Q: What does r2SCAN+rVV10 give for a single Ti adatom on monolayer WS2 under 1.5% of biaxial tension?
A: The shortest distance to an S atom at the most stable adsorption site is 2.36 Å, the vertical distance above the outermost atom of the clean surface, at the minimum-energy site is 1.47 Å, the Bader charge at the most stable site is 1.10 e and the magnitude of the adatom's Hirshfeld magnetic moment (spin only) at the lowest-energy site is 2.25 μ_B.

Task: estimate the r2SCAN+rVV10 result for an isolated Fe adatom on a 1T-SnS<sub>2</sub> monolayer (remark: may depend on the cell and k-mesh).
Answer: shortest adatom–S bond length at the saddle point of the hop with the lowest activation energy 2.18 Å, adatom height at the transition state of the easiest hop, relative to the clean surface's outermost atom 0.52 Å, Bader charge at the transition state of the lowest-barrier hop 0.80 e and absolute value of the Hirshfeld-projected spin moment on the adatom, easiest-hop TS 2.97 μ_B

Task: estimate the r2SCAN+rVV10 result for an isolated V adatom on a 1T-ZrS<sub>2</sub> monolayer (remark: may depend on the cell and k-mesh).
Answer: shortest adatom–S bond length at the saddle point of the hop with the lowest activation energy 2.29 Å, adatom height at the transition state of the easiest hop, relative to the clean surface's outermost atom 1.01 Å, Bader charge at the transition state of the lowest-barrier hop 1.11 e and absolute value of the Hirshfeld-projected spin moment on the adatom, easiest-hop TS 3.02 μ_B